Cu2MgSiS4 (I-4, #82); DFT-HSE06; total magnetic moment per atom: 0.00 Bohr magnetons per atom
YIn(BO3)2 (R-3, #148), Be on the B site (Be_B); r2SCAN, against HSE06's band edges; acceptor CTL w.r.t. VBM: 1.56 eV; depth of the defect's deepest level from the nearer band edge: 1.56 eV
ThZr2O6 (P-1, #2); DFT-r2SCAN; average volume per atom: 12.8 Å³ per atom
BaTaReO7 (R-3, #148); DFT-r2SCAN; bulk modulus K: 71 GPa
LaGaSb2 (C2221), (111) surface; r2SCAN+rVV10; E_surf: 0.82 J/m²
CuAlSn2As4 (I-42m, #121), (112)-oriented surface; DFT-r2SCAN (remark: on the As side of (112), next to As); energy of dissociatively adsorbed H2 with adjacent fragments, using the r²SCAN functional: -1.44 eV
Cd3(OH)BrCl4 (R-3m); G₀W₀@r2SCAN; calculated electronic energy gap E_g in the G0W0 approximation: 3.03 eV
double perovskite barium indium niobate, K on the Ba site (K_Ba); r2SCAN, against HSE06's band edges; dopant acceptor level above the VBM: 0.58 eV; depth of the defect's deepest level from the nearer band edge: 0.58 eV